Calculations on the second intermediate in the aqueous cleavage of the Ge-Ge bond of GeH(GeH3)(OH)-GeH3 (a cluster model of germanium) by OH⁻ (3 further explicit waters, etchant at 1 mol/L, associative path; at this point: with the bond broken and a new group on the center) with ωB97M-V/SMD//B3LYP-D4 yield an IAO atomic charge at the Ge centre of 1.02 e and an IAO charge on the leaving Ge of -0.39 e.